Simulation summary

| crystal | space group | functional | theoretical band gap Eg [eV] |
|---|---|---|---|
| Bi3Te2S | P-3m1 | HSE06 | 0.1 |